tetragonal PdPt₄Ru (space group P4/mmm) / GGA-PBEsol / volume: 15 Å³ per atom
tetragonal SnPb₃Se₄ (space group I4/mmm), (100) surface plane, 9.1 Å film / r²SCAN / mean distance to the nearest neighbour: 2.971 Å / distance between the film's outermost nuclei: 6.034 Å / shortest distance between two atoms: 2.897 Å
NiPt₂Y₃, (110) thin film, about 12 Å thick ({110} on the underlying cubic axes), with Au for the outermost Pt / r²SCAN / calculated band gap: 0.0 eV
tetragonal Y₈Ge₅Te (space group I4̄) / HSE12s / density of states within about 0.4 eV of the Fermi level: 0.635 states/eV per atom
tetragonal GaFeHf₄ (space group P4/mcc), (101) surface plane, 8.3 Å film / GGA-PBEsol / surface energy: 2.1 J/m²
tetragonal Zn₅NiTi₂ (space group I4/mmm) / MACE-MPA-0 (machine-learned potential) / volume: 14 Å³ per atom
Cu3Sn (space group P63/mmc), Nb substituting for Sn, 1 in 6 / GGA-PBEsol (remark: doubtful) / substitution energy: 1.4 eV
rhombohedral Ga₂NiBa (space group R3̄m), (101̄0) surface plane, 3.6 Å film / WC / density of states within about 0.2 eV of the Fermi level: 1.085 states/eV per atom
tetragonal BiAu₂Mg (space group P4/mmm) / GGA-PBEsol / volume: 20 Å³ per atom
monoclinic NbTiHfSi₆ (space group Cm), neutral point defect v_Si (next to 4 Hf, 4 Si and 1 Ti), 36-atom cell / HSE03 / density of states within about 0.4 eV of the Fermi level: 0.478 states/eV per atom
tetragonal Zn₂Ni₃W (space group P4/mmm), (101) surface plane, 12.9 Å film / MACE-MPA-0 (machine-learned potential) / surface energy: 2.0 J/m²
SnGe5SSe5 (space group Pm), neutral Ge-on-Se antisite (site 3 of 5), 24-atom cell / MS-B86bl / calculated gap between filled and empty levels: 0.000 eV